non-crystalline HfO<sub>2</sub> with 6.7 surface OH groups per square nanometer, reaction O-H* + HfCl4 → O-HfCl3* + HCl at a full inhibitor layer of pyrrole (bound by pyrrole + OH* → C4H4N* + H2O; 3.3 per nm²), less one molecule per cell,, 1.19 nm² supercell, gas pressure 10 Pa by transition-state theory on rev-vdW-DF2//r²SCAN+rVV10 (remark: not checked against measurements; one patch of a glass that a learned potential made; with estimated vibrations) -> log10 of the net rate per site in s⁻¹, ignoring competing reactions (150 °C) -2.4, log10 of the net rate per site in s⁻¹, ignoring competing reactions (250 °C) 0.5, log10 of the net rate per site in s⁻¹, ignoring competing reactions (350 °C) 2.5
H/Si(100)-(2×1) at one H per dimer atom, reaction Mo(NMe2)4 → Mo(NMe2)3* + NMe2* (opening one of the surface's Si-Si bonds; Mo(NMe2)4 = tetrakis(dimethylamido)molybdenum), 1.18 nm² supercell, gas pressure 10 Pa by transition-state theory on optB88-vdW//r²SCAN+rVV10 (remark: r2SCAN+rVV10 missed its lab check on sticking probabilities; a higher saddle may lie on the way; a structure isn't fully relaxed; an electron probably moves on adsorption; an unconfirmed saddle; crowded by its periodic images; the product can fall back, so it assumes a further step that takes 1 s; with estimated vibrations) -> log10 of the net rate per site in s⁻¹, ignoring competing reactions (150 °C) -6.3, log10 of the net rate per site in s⁻¹, ignoring competing reactions (250 °C) -7.8, log10 of the net rate per site in s⁻¹, ignoring competing reactions (350 °C) -8.8, log10 of the net rate per site in s⁻¹, ignoring competing reactions (450 °C) -9.5
clean (0001) surface of ruthenium, reaction [C4H8S]H* + RuO4 → [C4H8S]ORuO2(OH)* at a full inhibitor layer of butanethiol (bound by BuSH → C4H9S* + ½ H2; 5.7 per nm²), 1.57 nm² supercell, gas pressure 10 Pa by transition-state theory on r²SCAN+rVV10 (remark: not checked against measurements; each molecule is taken to wait as the bound ion; the adsorbed precursor is ionized, so this holds only at about one per cell; with estimated vibrations) -> log10 of the net rate per site in s⁻¹, ignoring competing reactions (150 °C) -4.5, log10 of the net rate per site in s⁻¹, ignoring competing reactions (250 °C) -2.0, log10 of the net rate per site in s⁻¹, ignoring competing reactions (350 °C) -1.6
non-crystalline Al<sub>2</sub>O<sub>3</sub> with 7.2 surface OH groups per square nanometer, reaction O-H* + MoCp2H2 → O-MoH2(C5H5)* + CpH (MoCp2H2 = bis(cyclopentadienyl)dihydridomolybdenum) at a full inhibitor layer of (dimethylamino)trimethylsilane (bound by SiMe3(NMe2) + H* → SiC3H9* + C2H7N; 2.7 per nm²), less one molecule per cell,, 1.11 nm² supercell, gas pressure 10 Pa by transition-state theory on optB88-vdW//r²SCAN+rVV10 (remark: not checked against measurements; one patch of a glass that a learned potential made; the slab has a lower form; with estimated vibrations) -> log10 of the net rate per site in s⁻¹, ignoring competing reactions (150 °C) -12.9, log10 of the net rate per site in s⁻¹, ignoring competing reactions (250 °C) -10.6, log10 of the net rate per site in s⁻¹, ignoring competing reactions (350 °C) -9.0
amorphous Si<sub>3</sub>N<sub>4</sub>, surface groups: 4.3 NH<sub>2</sub>/nm² + 4.3 NH/nm², reaction N-H* + MoCp2H2 → N-MoH(C5H5)2* + H2 (MoCp2H2 = bis(cyclopentadienyl)dihydridomolybdenum) at a full inhibitor layer of acetylacetone (enol) (bound by Hacac + NH2* → C5H7O2* + NH3; 3.4 per nm²), less one molecule per cell,, 1.16 nm² supercell, gas pressure 10 Pa by transition-state theory on optB88-vdW//r²SCAN+rVV10 (remark: not checked against measurements; a spectator ligand has slipped on or left its metal; an unconfirmed saddle; its edge-sharing tetrahedra may be unusually reactive; one patch of a glass that a learned potential made; the separated products may be too high; the slab has a lower form; with estimated vibrations) -> log10 of the net rate per site in s⁻¹, ignoring competing reactions (150 °C) -28.0, log10 of the net rate per site in s⁻¹, ignoring competing reactions (250 °C) -22.9, log10 of the net rate per site in s⁻¹, ignoring competing reactions (350 °C) -19.5
α-cristobalite SiO2(101) with 4.9 Si-H per nm², reaction Si-H* + SiMe3(NMe2) → Si-NMe2* + SiHMe3 (SiMe3(NMe2) = (dimethylamino)trimethylsilane), 1.63 nm² cell, gas at 10 Pa by transition-state theory on ωB97M-V//r²SCAN+rVV10 (remark: r2SCAN+rVV10 missed its lab check on sticking probabilities) -> log10 of the net rate per site in s⁻¹, ignoring competing reactions (150 °C) -16.0, log10 of the net rate per site in s⁻¹, ignoring competing reactions (250 °C) -13.5, log10 of the net rate per site in s⁻¹, ignoring competing reactions (350 °C) -11.8, log10 of the net rate per site in s⁻¹, ignoring competing reactions (450 °C) -10.5
clean (110) surface of molybdenum, reaction MoOF4 → MoOF3* + F* at a full inhibitor layer of bis(dimethylamino)dimethylsilane (bound by SiMe2(NMe2)2 → SiC6H17N2* + ½ H2; 2.0 per nm²), 1.54 nm² supercell, gas pressure 10 Pa by transition-state theory on optB88-vdW//r²SCAN+rVV10 (remark: not checked against measurements; its electronic state is in doubt; the inhibitors move aside, over an unknown barrier; the product can fall back, so it assumes a further step that takes 1 s; with estimated vibrations) -> log10 of the net rate per site in s⁻¹, ignoring competing reactions (250 °C) 1.8, log10 of the net rate per site in s⁻¹, ignoring competing reactions (400 °C) 1.4, log10 of the net rate per site in s⁻¹, ignoring competing reactions (550 °C) 1.2
clean (111) surface of copper, reaction [C2H2N3]* + HfCp(NMe2)3 → NMe2* + [C2H2N3]Hf(C5H5)(NMe2)2* (HfCp(NMe2)3 = (cyclopentadienyl)tris(dimethylamido)hafnium) at a full inhibitor layer of 1,2,4-triazole (bound by triazole → C2H2N3* + ½ H2; 5.4 per nm²), 1.48 nm² supercell, gas pressure 10 Pa by transition-state theory on rev-vdW-DF2//r²SCAN+rVV10 (remark: not checked against measurements; a structure isn't fully relaxed; from a constrained structure, not a true saddle; the final products' energy is unknown; with estimated vibrations) -> log10 of the net rate per site in s⁻¹, ignoring competing reactions (150 °C) -26.0, log10 of the net rate per site in s⁻¹, ignoring competing reactions (250 °C) -21.4, log10 of the net rate per site in s⁻¹, ignoring competing reactions (350 °C) -18.4
bare W(110), reaction AlMe3 → AlMe2* + Me* (AlMe3 = trimethylaluminium) at a full inhibitor layer of (dimethylamino)trimethylsilane (bound by SiMe3(NMe2) → SiC5H14N* + ½ H2; 2.0 per nm²), less one molecule per cell,, 1.48 nm² cell, gas at 10 Pa by transition-state theory on r²SCAN+rVV10 (remark: not checked against measurements; the product can fall back, so it assumes a further step that takes 1 s; with estimated vibrations) -> log10 of the net rate per site in s⁻¹, ignoring competing reactions (150 °C) 4.5, log10 of the net rate per site in s⁻¹, ignoring competing reactions (250 °C) 4.2, log10 of the net rate per site in s⁻¹, ignoring competing reactions (350 °C) 3.7
TiN (100), bare, reaction Hf(MeCp)2Me(OMe) → Hf(MeCp)2(OMe)* + Me* (Hf(MeCp)2Me(OMe) = methoxo(methyl)bis(methylcyclopentadienyl)hafnium), 1.16 nm² supercell, gas pressure 10 Pa by transition-state theory on optB88-vdW//r²SCAN+rVV10 (remark: r2SCAN+rVV10 missed its lab check on sticking probabilities; a higher saddle may lie on the way; crowded by its periodic images; the product can fall back, so it assumes a further step that takes 1 s) -> log10 of the net rate per site in s⁻¹, ignoring competing reactions (150 °C) 0.7, log10 of the net rate per site in s⁻¹, ignoring competing reactions (250 °C) -2.7, log10 of the net rate per site in s⁻¹, ignoring competing reactions (350 °C) -5.0, log10 of the net rate per site in s⁻¹, ignoring competing reactions (450 °C) -6.6